## Ir (space group Fm-3m), free-standing 0.63 nm diameter [110] nanowire, 6 atoms per repeat
DFT-r2SCAN results
share of the bulk's bonds lost in the ideal cut (bonds of up to 3.27 Å): 39 %
share of undercoordinated atoms in the ideal cut: 100 %

## tetragonal NbP (space group I41md), freestanding nanowire (growth direction [100], diameter 0.78 nm), modeled as a periodic Nb5P5 cell of 10 atoms
DFT-r2SCAN results
share of the bulk's bonds lost in the ideal cut (bonds of up to 3.06 Å): 27 %
share of undercoordinated atoms in the ideal cut: 80 %

## Co (space group Fm-3m), free-standing 0.56 nm diameter [111] nanowire, 14 atoms per repeat
DFT-PBEsol results
share of the bulk's bonds lost in the ideal cut (bonds of up to 2.94 Å): 43 %
share of undercoordinated atoms in the ideal cut: 100 %

## cubic RuSi (space group Pm-3m), freestanding nanowire (growth direction [111], diameter 0.43 nm), modeled as a periodic Ru3Si3 cell of 6 atoms
DFT-r2SCAN results
share of the bulk's bonds lost in the ideal cut (bonds of up to 3.03 Å): 57 %
share of undercoordinated atoms in the ideal cut: 100 %